Calculated properties

PBEsol run on TaAg5Pt3 (space group Imm2) finished: DOS within ~0.4 eV of EF = 0.478 states/eV per atom